{"formula": "hydroxylated hexagonal La2O3(0001), with 10.0 OH per nm²", "case": "reaction OH* + aniline → NHPh* + H2O, 1.20 nm² cell, gas at 10 Pa", "xc": "transition-state theory on HSE06-D3(BJ)//r2SCAN+rVV10", "remark": "r2SCAN+rVV10 missed its lab check on sticking probabilities; includes a rearrangement of the surface; the slab has a lower form; the surface has many forms, and lower ones may exist", "log10 of the net rate per site in s⁻¹, ignoring competing reactions (150 °C)": -2.2, "log10 of the net rate per site in s⁻¹, ignoring competing reactions (250 °C)": -0.4, "log10 of the net rate per site in s⁻¹, ignoring competing reactions (350 °C)": 0.1, "log10 of the net rate per site in s⁻¹, ignoring competing reactions (450 °C)": 0.5}
{"formula": "clean TiSi₂(001) with the C54 structure", "case": "reaction Hf(NMe2)4 → C8H23HfN4* + H* (by C-H scission; Hf(NMe2)4 = tetrakis(dimethylamido)hafnium) at a full inhibitor layer of 3-hexyne (bound by hexyne → C6H9* + H*; 2.6 per nm²), less one molecule per cell,, 1.57 nm² supercell, gas pressure 10 Pa", "xc": "transition-state theory on r2SCAN+rVV10", "remark": "not checked against measurements; assumes that the H is carried off; from a constrained structure, not a true saddle; the slab has a lower form; with estimated vibrations", "log10 of the net rate per site in s⁻¹, ignoring competing reactions (150 °C)": -2.8, "log10 of the net rate per site in s⁻¹, ignoring competing reactions (250 °C)": -1.9, "log10 of the net rate per site in s⁻¹, ignoring competing reactions (350 °C)": -2.7}
{"formula": "amorphous HfO2 with 6.7 OH per nm²", "case": "reaction O-H* + HfCl4 → O-HfCl3* + HCl at a full inhibitor layer of ethanethiol (bound by EtSH + OH* → C2H5S* + H2O; 3.3 per nm²), 1.19 nm² cell, gas at 10 Pa", "xc": "transition-state theory on rev-vdW-DF2//r2SCAN+rVV10", "remark": "not checked against measurements; from a constrained structure, not a true saddle; one patch of a glass that a learned potential made; the separated products may be too high; with estimated vibrations", "log10 of the net rate per site in s⁻¹, ignoring competing reactions (150 °C)": 4.1, "log10 of the net rate per site in s⁻¹, ignoring competing reactions (250 °C)": 3.9, "log10 of the net rate per site in s⁻¹, ignoring competing reactions (350 °C)": 3.4}
{"formula": "Ru(0001) (clean surface)", "case": "reaction Ti(NMe2)4 → C8H23N4Ti* + H* (by C-H scission; Ti(NMe2)4 = tetrakis(dimethylamido)titanium) at a full inhibitor layer of bis(dimethylamino)dimethylsilane (bound by SiMe2(NMe2)2 → SiC6H17N2* + ½ H2; 1.9 per nm²), less one molecule per cell,, 1.57 nm² supercell, gas pressure 10 Pa", "xc": "transition-state theory on optB88-vdW//r2SCAN+rVV10", "remark": "not checked against measurements; assumes that the H is carried off; with estimated vibrations", "log10 of the net rate per site in s⁻¹, ignoring competing reactions (150 °C)": 1.8, "log10 of the net rate per site in s⁻¹, ignoring competing reactions (250 °C)": 0.4, "log10 of the net rate per site in s⁻¹, ignoring competing reactions (350 °C)": -0.8}
{"formula": "hydroxylated monoclinic ZrO2(-111), with 4.5 bridging OH per nm²", "case": "reaction Hf(NO3)4 → Hf(NO3)3* + NO3*, 1.33 nm² cell, gas at 10 Pa", "xc": "transition-state theory on HSE06-D3(BJ)//r2SCAN+rVV10", "remark": "r2SCAN+rVV10 missed its lab check on sticking probabilities; a higher saddle may lie on the way; includes a rearrangement of the surface; the adsorbed molecule has a nearly broken bond; the product can fall back, so it assumes a further step that takes 1 s", "log10 of the net rate per site in s⁻¹, ignoring competing reactions (150 °C)": -1.9, "log10 of the net rate per site in s⁻¹, ignoring competing reactions (250 °C)": -1.4, "log10 of the net rate per site in s⁻¹, ignoring competing reactions (350 °C)": -1.1, "log10 of the net rate per site in s⁻¹, ignoring competing reactions (450 °C)": -0.9}
{"formula": "amorphous Si₃N₄, surface groups: 4.3 NH₂/nm² + 4.3 NH/nm²", "case": "reaction [C5HF6O2]* + Ru(tmm)(CO)3 → [C5HF6O2]Ru(tmm)(CO)2* + CO (Ru(tmm)(CO)3 = tricarbonyl(trimethylenemethane)ruthenium) at a full inhibitor layer of hexafluoroacetylacetone (enol) (bound by Hhfac + NH2* → C5HO2F6* + NH3; 1.7 per nm²), 1.16 nm² supercell, gas pressure 10 Pa", "xc": "transition-state theory on rev-vdW-DF2//r2SCAN+rVV10", "remark": "not checked against measurements; its edge-sharing tetrahedra may be unusually reactive; one patch of a glass that a learned potential made; the slab has a lower form; with estimated vibrations", "log10 of the net rate per site in s⁻¹, ignoring competing reactions (150 °C)": -22.1, "log10 of the net rate per site in s⁻¹, ignoring competing reactions (250 °C)": -17.9, "log10 of the net rate per site in s⁻¹, ignoring competing reactions (350 °C)": -15.0}
{"formula": "native-oxide model for ruthenium consisting of a disordered RuO₂ layer on Ru(0001) with 3.8 OH per square nanometre", "case": "reaction [C4H12NSi]* + Ru(tmm)(CO)3 → [C4H12NSi]Ru(tmm)(CO)2* + CO (Ru(tmm)(CO)3 = tricarbonyl(trimethylenemethane)ruthenium) at a full inhibitor layer of bis(dimethylamino)dimethylsilane (bound by SiMe2(NMe2)2 + H* → SiC4H12N* + C2H7N; 1.9 per nm²), less one molecule per cell,, 1.57 nm² supercell, gas pressure 10 Pa", "xc": "transition-state theory on r2SCAN+rVV10", "remark": "not checked against measurements; an unconfirmed saddle; one patch of a glass that a learned potential made; the separated products may be too high; with estimated vibrations", "log10 of the net rate per site in s⁻¹, ignoring competing reactions (150 °C)": -15.4, "log10 of the net rate per site in s⁻¹, ignoring competing reactions (250 °C)": -12.7, "log10 of the net rate per site in s⁻¹, ignoring competing reactions (350 °C)": -10.8}
{"formula": "methylated amorphous SiO2 (a model of SiOCH), with 2.8 Si-CH3 and 1.4 OH per nm²", "case": "reaction O-H* + Ru(acac)3 → O-Ru(acac)2* + Hacac (Ru(acac)3 = tris(acetylacetonato)ruthenium) at a full inhibitor layer of acetic acid (bound by AcOH + OH* → C2H3O2* + H2O; 0.7 per nm²), 1.45 nm² cell, gas at 10 Pa", "xc": "transition-state theory on r2SCAN+rVV10", "remark": "not checked against measurements; crowded by its periodic images; one patch of a glass that a learned potential made; the slab may have a lower form; with estimated vibrations", "log10 of the net rate per site in s⁻¹, ignoring competing reactions (150 °C)": -21.6, "log10 of the net rate per site in s⁻¹, ignoring competing reactions (250 °C)": -18.5, "log10 of the net rate per site in s⁻¹, ignoring competing reactions (350 °C)": -16.3}
{"formula": "clean (100)-oriented TiN surface", "case": "reaction [C5H7O2]* + MoCp2H2 → H* + [C5H7O2]MoH(C5H5)2* (MoCp2H2 = bis(cyclopentadienyl)dihydridomolybdenum) at a full inhibitor layer of acetylacetone (enol) (bound by Hacac → C5H7O2* + ½ H2; 3.4 per nm²), less one molecule per cell,, 1.78 nm² supercell, gas pressure 10 Pa", "xc": "transition-state theory on r2SCAN+rVV10", "remark": "not checked against measurements; a spectator ligand has slipped on or left its metal; from a constrained structure, not a true saddle; the constraint may raise the top; the product can fall back, so it assumes a further step that takes 1 s; with estimated vibrations", "log10 of the net rate per site in s⁻¹, ignoring competing reactions (150 °C)": -40.4, "log10 of the net rate per site in s⁻¹, ignoring competing reactions (250 °C)": -35.4, "log10 of the net rate per site in s⁻¹, ignoring competing reactions (350 °C)": -31.9}
{"formula": "Mo(110) (clean surface)", "case": "reaction MoO2Cl2 → MoOCl2* + O* at a full inhibitor layer of 1-hexyne (bound by BuCCH → C6H9* + ½ H2; 5.9 per nm²), less one molecule per cell,, 1.54 nm² supercell, gas pressure 10 Pa", "xc": "transition-state theory on optB88-vdW//r2SCAN+rVV10", "remark": "not checked against measurements; from a constrained structure, not a true saddle; other bonds change too; the top may be a constrained point on the way into the layer; with estimated vibrations", "log10 of the net rate per site in s⁻¹, ignoring competing reactions (250 °C)": 2.9, "log10 of the net rate per site in s⁻¹, ignoring competing reactions (400 °C)": 2.1, "log10 of the net rate per site in s⁻¹, ignoring competing reactions (550 °C)": 1.7}
{"formula": "Si(100)-(2×1), with one OH and one H on each dimer, and every OH on the same side of the row", "case": "reaction O-[C3H9Si]* + MoO2Cl2 → O-MoOCl2(O[C3H9Si])* at a full inhibitor layer of (dimethylamino)trimethylsilane (bound by SiMe3(NMe2) + H* → SiC3H9* + C2H7N; 3.4 per nm²), less one molecule per cell,, 1.18 nm² cell, gas at 10 Pa", "xc": "transition-state theory on r2SCAN+rVV10", "remark": "not checked against measurements; the product can fall back, so it assumes a further step that takes 1 s; with estimated vibrations", "log10 of the net rate per site in s⁻¹, ignoring competing reactions (250 °C)": -8.7, "log10 of the net rate per site in s⁻¹, ignoring competing reactions (400 °C)": -9.2, "log10 of the net rate per site in s⁻¹, ignoring competing reactions (550 °C)": -10.1}
{"formula": "Co(0001) (clean surface)", "case": "reaction MoO2Cl2 → MoOCl2* + O* at a full inhibitor layer of ethanol (bound by EtOH → C2H5O* + ½ H2; 5.4 per nm²), less one molecule per cell,, 1.47 nm² supercell, gas pressure 10 Pa", "xc": "transition-state theory on optB88-vdW//r2SCAN+rVV10", "remark": "not checked against measurements; its electronic state is in doubt; no saddle was found; the product can fall back, so it assumes a further step that takes 1 s; the products lie above the transition state; the reference layer relaxed to a lower form; with estimated vibrations", "log10 of the net rate per site in s⁻¹, ignoring competing reactions (250 °C)": -11.8, "log10 of the net rate per site in s⁻¹, ignoring competing reactions (400 °C)": -9.2, "log10 of the net rate per site in s⁻¹, ignoring competing reactions (550 °C)": -8.8}
{"formula": "amorphous Ta₂O₅ with 4.7×10¹⁴ OH/cm²", "case": "reaction O-[C3H9Si]* + MoCl5 → O-MoCl4* + [C3H9Si]Cl at a full inhibitor layer of (dimethylamino)trimethylsilane (bound by SiMe3(NMe2) + H* → SiC3H9* + C2H7N; 3.9 per nm²), less one molecule per cell,, 1.27 nm² supercell, gas pressure 10 Pa", "xc": "transition-state theory on rev-vdW-DF2//r2SCAN+rVV10", "remark": "not checked against measurements; one patch of a glass that a learned potential made; the slab has a lower form; with estimated vibrations", "log10 of the net rate per site in s⁻¹, ignoring competing reactions (250 °C)": -20.7, "log10 of the net rate per site in s⁻¹, ignoring competing reactions (400 °C)": -16.1, "log10 of the net rate per site in s⁻¹, ignoring competing reactions (550 °C)": -13.1}
{"formula": "W(110) (clean surface)", "case": "reaction Ta(NtBu)(NMe2)3 → Ta(NtBu)(NMe2)2* + NMe2* (Ta(NtBu)(NMe2)3 = (tert-butylimido)tris(dimethylamido)tantalum) at a full inhibitor layer of aniline (bound by aniline → C6H6N* + ½ H2; 2.0 per nm²), less one molecule per cell,, 1.48 nm² supercell, gas pressure 10 Pa", "xc": "transition-state theory on r2SCAN+rVV10", "remark": "not checked against measurements; an unconfirmed saddle; the product can fall back, so it assumes a further step that takes 1 s; with estimated vibrations", "log10 of the net rate per site in s⁻¹, ignoring competing reactions (150 °C)": -1.1, "log10 of the net rate per site in s⁻¹, ignoring competing reactions (250 °C)": -0.7, "log10 of the net rate per site in s⁻¹, ignoring competing reactions (350 °C)": -0.5}
{"formula": "Cu(111) (clean surface)", "case": "reaction RuO4 → RuO3* + O* at a full inhibitor layer of 3-hexyne (bound by hexyne → C6H9* + ½ H2; 2.7 per nm²), 1.48 nm² supercell, gas pressure 10 Pa", "xc": "transition-state theory on rev-vdW-DF2//r2SCAN+rVV10", "remark": "not checked against measurements; the inhibitors move aside, over an unknown barrier; the product can fall back, so it assumes a further step that takes 1 s; with estimated vibrations", "log10 of the net rate per site in s⁻¹, ignoring competing reactions (150 °C)": -3.9, "log10 of the net rate per site in s⁻¹, ignoring competing reactions (250 °C)": -3.0, "log10 of the net rate per site in s⁻¹, ignoring competing reactions (350 °C)": -2.4}
{"formula": "amorphous Al₂O₃ with 7.2×10¹⁴ OH/cm²", "case": "reaction O-H* + Mo(PhEt)2 → O-Mo(PhEt)(PhEt·H)* (Mo(PhEt)2 = bis(ethylbenzene)molybdenum) at a full inhibitor layer of (dimethylamino)trimethylsilane (bound by SiMe3(NMe2) + H* → SiC3H9* + C2H7N; 2.7 per nm²), 1.11 nm² supercell, gas pressure 10 Pa", "xc": "transition-state theory on r2SCAN+rVV10", "remark": "not checked against measurements; a spectator ligand has slipped on or left its metal; crowded by its periodic images; one patch of a glass that a learned potential made; the product can fall back, so it assumes a further step that takes 1 s; the slab has a lower form; with estimated vibrations", "log10 of the net rate per site in s⁻¹, ignoring competing reactions (150 °C)": -46.3, "log10 of the net rate per site in s⁻¹, ignoring competing reactions (250 °C)": -40.6, "log10 of the net rate per site in s⁻¹, ignoring competing reactions (350 °C)": -36.7}
{"formula": "amorphous InGaZnO4 with 6.9 OH per nm²", "case": "reaction O-H* + HfCl4 → O-HfCl3* + HCl at a full inhibitor layer of aniline (bound by aniline + OH* → C6H6N* + H2O; 4.3 per nm²), less one molecule per cell,, 1.16 nm² cell, gas at 10 Pa", "xc": "transition-state theory on r2SCAN+rVV10", "remark": "not checked against measurements; from a constrained structure, not a true saddle; one patch of a glass that a learned potential made; the slab has a lower form; with estimated vibrations", "log10 of the net rate per site in s⁻¹, ignoring competing reactions (150 °C)": 1.3, "log10 of the net rate per site in s⁻¹, ignoring competing reactions (250 °C)": 1.0, "log10 of the net rate per site in s⁻¹, ignoring competing reactions (350 °C)": 0.5}